Computed values

bilayer GaSe-type In2SeTe, AbbA BaaB stacking, top layer flipped relative to the bottom one so that Te faces Te, top layer Te-In-In-Se from the bottom, stacking listed bottom to top, anions in uppercase by HSE06 on r2SCAN+rVV10 geometries (remark: not checked against measurements) => calculated band gap 1.58 eV